First-principles data

formula & system & theory & remark & ¹⁷O quadrupolar coupling constant C_Q [MHz] \\
\hline
a-InGaZnO$_4$ cooled at a rate of 270 × 10¹² K/s & O atom (bonded to 3 In and 1 Ga at 1.84 to 2.56 Å), defect-free quenched configuration #1 & LAK on r2SCAN geometries & such values missed their lab check; a learned potential made the glass & 2.39 \\